DFT results

Task: estimate the SevenNet-l3i5 (machine-learned potential) result for Cd2Mg3Se2Te3 (Cm).
Answer: heat of formation -0.81 eV atom⁻¹

Q: What does PBE give for NbO6ScSr2 (Amm2) (remark: doubtful: it includes the strain energy of another functional's geometry)?
A: The heat of formation is -3.04 eV atom⁻¹.

Q: What does LAK give for MoO12W3 (Amm2) (remark: doubtful: it includes the strain energy of another functional's geometry)?
A: The heat of formation is -2.33 eV atom⁻¹.

Task: estimate the PET-OMAD-S (machine-learned potential) result for AgAu2Sn (F-43m).
Answer: heat of formation -0.03 eV atom⁻¹

Task: estimate the WC result for CdGeO4Zn (Imma).
Answer: heat of formation -1.42 eV atom⁻¹

Task: estimate the PBEsol result for Al2IrPt (P4/mmm).
Answer: heat of formation -0.92 eV atom⁻¹

Q: What does PBEsol give for BrLuS (Pmmn) (remark: doubtful: it includes the strain energy of another functional's geometry)?
A: The heat of formation is -2.05 eV atom⁻¹.

Q: What does PBE give for MgO2Zn (C2/c) (remark: doubtful: it includes the strain energy of another functional's geometry)?
A: The heat of formation is -2.01 eV atom⁻¹.

Q: What does PBE+D3(BJ) give for CdMgTe4Zn2 (P-4m2)?
A: The heat of formation is -0.46 eV atom⁻¹.

Q: What does TPSS give for Ag4In (Ccce) (remark: doubtful: it includes the strain energy of another functional's geometry)?
A: The heat of formation is 0.12 eV atom⁻¹.

Task: estimate the PBEsol result for Ca2TiVO6 (P4/mmm).
Answer: heat of formation -3.01 eV atom⁻¹

Task: estimate the PBE result for AlFeLa2O6 (P4/mmm).
Answer: heat of formation -2.79 eV atom⁻¹